Within GFN1-xTB (tight binding), trigonal GaInP2 (#156) is found to have a frequency of the lowest Γ-point optical mode (negative values denote imaginary frequencies) of 54.29 cm⁻¹. Within MACE-MPA-0 (machine-learned potential), tetragonal N2NbZr (#123) is found to have a frequency of the lowest Γ-point optical mode (negative values denote imaginary frequencies) of -27.17 cm⁻¹. Within PET-OMAD-S+D3(BJ) (machine-learned potential), monoclinic S7SeSn4 (#6) is found to have a frequency of the lowest Γ-point optical mode (negative values denote imaginary frequencies) of 35.37 cm⁻¹. Within PET-OMAD-S (machine-learned potential), rhombohedral AuCd4Li2Zn (#160) is found to have a frequency of the lowest Γ-point optical mode (negative values denote imaginary frequencies) of 39.75 cm⁻¹. cubic nickel diarsenide (#225) (+1% uniaxial strain along [110]) was studied in MACE-MPA-0 (machine-learned potential), where its frequency of the lowest Γ-point optical mode (negative values denote imaginary frequencies) equals 128.2 cm⁻¹. Within MACE-MPA-0 (machine-learned potential), trigonal Ge3Si8Sn (#156) is found to have a frequency of the lowest Γ-point optical mode (negative values denote imaginary frequencies) of 45.70 cm⁻¹. Within PBE+D3(BJ), trigonal ReSSe (#164) is found to have a frequency of the lowest Γ-point optical mode (negative values denote imaginary frequencies) of 24.65 cm⁻¹. Within PBEsol, wurtzite MgO (P63mc) (at 4.5 GPa) is found to have a frequency of the lowest Γ-point optical mode (negative values denote imaginary frequencies) of 294.2 cm⁻¹, an average high-frequency dielectric constant of 2.971, a long-wavelength refractive index n∞ averaged over polarisation directions of 1.724 and a Δn (ne − no) of 0.001. In the lab, MgO (Fm-3m) at ambient pressure shows an electronic permittivity of 2.95 (table mostly at 300 K) and a refractive index of 1.74 (at 589 nm).